Computed values

We ran hybrid DFT (HSE06) on a Cu dopant on a Zr site (CuZr) in monoclinic ZrO2 (P21/c) (charge +1, spin 1, about C1 symmetry, nucleus: O with 1 Cu at 1.80 Å and 2 Zr at 2.10 to 2.23 Å, 2.6 Å from the atom with the most spin) (remark: a lower, rearranged state exists) and found that its principal component of A(¹⁷O) with the smallest absolute value is -0.37 MHz, its principal component of A(¹⁷O) with the second-largest magnitude is 3.10 MHz, its principal component of A(¹⁷O) with the largest absolute value is -10.3 MHz and its core contribution to the ¹⁷O Fermi contact term is 2.89 MHz.
We ran hybrid DFT (HSE06) on Mo on Hf's site in monoclinic HfO2 (P21/c) (charge 0, spin 1, about C1 symmetry, nucleus: O with 1 Mo at 2.01 Å and 2 Hf at 2.06 to 2.15 Å, 2.01 Å from the atom with the most spin) and found that its principal component of A(¹⁷O) with the smallest absolute value is -0.47 MHz, its principal component of A(¹⁷O) with the second-largest magnitude is 2.80 MHz, its principal component of A(¹⁷O) with the largest absolute value is -6.56 MHz and its core contribution to the ¹⁷O Fermi contact term is 1.64 MHz.
We ran hybrid DFT (HSE06) on a Mg dopant on a Ga site (MgGa) in monoclinic Ga2O3 (charge 0, spin 1/2, on the Ga site with 6 O at a mean 2.00 Å, about C1 symmetry, nucleus: O with 2 Ga at 1.81 to 1.82 Å and 1 Mg at 1.98 Å, 2.86 Å from the atom with the most spin) and found that its principal component of A(¹⁷O) with the smallest absolute value is -0.19 MHz, its principal component of A(¹⁷O) with the second-largest magnitude is -0.35 MHz, its principal component of A(¹⁷O) with the largest absolute value is -17.8 MHz and its core contribution to the ¹⁷O Fermi contact term is 4.67 MHz.
When the F–H complex (F_{O}–H_{i}) in quartz (SiO2) (P3221) (charge +1, spin 1/2, about C1 symmetry, nucleus: O with 2 Si at 1.61 to 1.62 Å, 2.32 Å from the atom with the most spin) is calculated with hybrid DFT (HSE06) (remark: this charge is never the stable one), the principal component of A(¹⁷O) with the smallest absolute value is -10.3 MHz, the principal component of A(¹⁷O) with the second-largest magnitude is -10.4 MHz, the principal component of A(¹⁷O) with the largest absolute value is -23.8 MHz and the core contribution to the ¹⁷O Fermi contact term is 3.17 MHz.
When the Cl–vacancy complex (ClO–VO) in alpha-Al2O3 (R-3c) (charge 0, spin 1/2, about C1 symmetry, nucleus: O with 4 Al at 1.85 to 2.05 Å, 2.95 Å from the atom with the most spin) is calculated with hybrid DFT (HSE06), the principal component of A(¹⁷O) with the smallest absolute value is -33.4 MHz, the principal component of A(¹⁷O) with the second-largest magnitude is -33.5 MHz, the principal component of A(¹⁷O) with the largest absolute value is -49.4 MHz and the core contribution to the ¹⁷O Fermi contact term is 3.62 MHz.
We ran hybrid DFT (HSE06) on vanadium (V, which isn't a vacancy) on Zn's site in wurtzite ZnO (P63mc) (charge +2, spin 1/2, about Cs symmetry, nucleus: O with 1 V at 1.82 Å and 3 Zn at 2.10 Å, 1.82 Å from the atom with the most spin) and found that its principal component of A(¹⁷O) with the smallest absolute value is 8.25 MHz, its principal component of A(¹⁷O) with the second-largest magnitude is 10.2 MHz, its principal component of A(¹⁷O) with the largest absolute value is -11.3 MHz and its core contribution to the ¹⁷O Fermi contact term is 0.88 MHz.
When the Al–vacancy complex (AlGa–VGa) in monoclinic InGaZnO4 (P2/m) (Ga and Zn ordered in rows, charge -2, spin 1/2, about Cs symmetry, nucleus: O with 1 Al at 1.81 Å and 2 Zn at 1.90 Å, 2.57 Å from the atom with the most spin) is calculated with hybrid DFT (HSE06), the principal component of A(¹⁷O) with the smallest absolute value is -5.43 MHz, the principal component of A(¹⁷O) with the second-largest magnitude is -5.60 MHz, the principal component of A(¹⁷O) with the largest absolute value is -77.3 MHz and the core contribution to the ¹⁷O Fermi contact term is 20.2 MHz.
We ran hybrid DFT (HSE06) on a F dopant on an O site (FO) in rutile TiO2 (P42/mnm) (charge 0, spin 1/2, about Cs symmetry, nucleus: O with 3 Ti at 1.90 to 2.04 Å, 2.04 Å from the atom with the most spin) and found that its principal component of A(¹⁷O) with the smallest absolute value is 0.53 MHz, its principal component of A(¹⁷O) with the second-largest magnitude is 4.66 MHz, its principal component of A(¹⁷O) with the largest absolute value is 5.79 MHz and its core contribution to the ¹⁷O Fermi contact term is -0.21 MHz.
When an Al dopant on a Si site (AlSi) in zircon-type HfSiO4 (charge +1, spin 1, about C2 symmetry, nucleus: O with 1 Si at 1.63 Å and 2 Hf at 2.13 to 2.27 Å, 2.77 Å from the atom with the most spin, mean of 2 alike) is calculated with hybrid DFT (HSE06) (remark: a lower, rearranged state exists), the principal component of A(¹⁷O) with the smallest absolute value is 0.51 MHz, the principal component of A(¹⁷O) with the second-largest magnitude is 0.57 MHz, the principal component of A(¹⁷O) with the largest absolute value is -7.04 MHz and the core contribution to the ¹⁷O Fermi contact term is 1.97 MHz.
We ran hybrid DFT (HSE06) on an oxygen divacancy (VO–VO) in cubic MgO (Fm-3m) (charge +1, spin 1/2, about D2h symmetry, nucleus: O with 6 Mg at 2.09 to 2.13 Å, 2.09 Å from the atom with the most spin, mean of 8 alike) and found that its principal component of A(¹⁷O) with the smallest absolute value is -6.93 MHz, its principal component of A(¹⁷O) with the second-largest magnitude is -6.96 MHz, its principal component of A(¹⁷O) with the largest absolute value is -13.6 MHz and its core contribution to the ¹⁷O Fermi contact term is 1.63 MHz.